Simulation summary

W-Ir-Pt-Ni compound W2IrPtNi2 in P4mm, #99 by HSE06 (remark: doubtful) → density of states within about 0.2 eV of the Fermi level 0.578 states/eV per atom
WPtNi2Al4 in R3m, +2.25% uniaxial strain along [11-20] by r²SCAN+rVV10 → density of states within about 0.2 eV of the Fermi level 0.525 states/eV per atom, energy relative to the unstrained cell 3.511 meV/atom, uniaxial stress, positive in tension 3.845 GPa
lanthanum cobalt silicide (La2Co2Si) in R-3m, #166 by PBEsol → density of states within about 0.2 eV of the Fermi level 1.115 states/eV per atom
V-W-Fe compound V5WFe4 in P4/mmm, #123 by rVV10 (remark: doubtful) → density of states within about 0.2 eV of the Fermi level 1.166 states/eV per atom, spin polarisation near the Fermi level 46.51 %